{"compound": "monoclinic HfO2(-111) hydroxylated to 2.3 bridged and 2.3 terminal OH groups/nm²", "system": "surface Hf atom (bonded to 6 O, and to O of the adsorbate; 1.6 Å below the adsorbate-free surface's top heavy atom; one of 2 alike) beside the adsorbed product of the step O-MoO2Cl* + H2O → O-MoO2(OH)* + HCl (earlier: MoO2Cl2 binds at O-H and loses Cl as HCl), surface coverage 0.76 nm⁻²", "method": "PBEsol ΔSCF on r2SCAN+rVV10 geometries", "remark": "its lab check passed, but had no case like this; its calibration, in a metal, may not carry over; the product may have lower forms; less sure for a transition metal in a compound", "core-level Hf 4f7/2 binding energy (from the vacuum level of the adsorbate-free surface, calibrated to one measured line) [eV]": 21.12}
{"compound": "α-cristobalite SiO2(101) with 4.9 single silanols per nm²", "system": "Hf atom (in C2H7HfO3; bonded to 3 O, and to 2 O of the surface) of the adsorbed product of the step O-Hf(OMe)3* + H2O → O-Hf(OH)(OMe)2* + MeOH (earlier: Hf(OMe)4 monomer binds at O-H and loses OMe as MeOH), coverage 0.61 per nm²", "method": "HSE06 ΔSCF on r2SCAN+rVV10 geometries", "remark": "its lab check passed, but had no case like this; its calibration, in a metal, may not carry over; the product may have lower forms; less sure for a transition metal in a compound", "core-level Hf 4f7/2 binding energy (from the vacuum level of the adsorbate-free surface, calibrated to one measured line) [eV]": 22.42}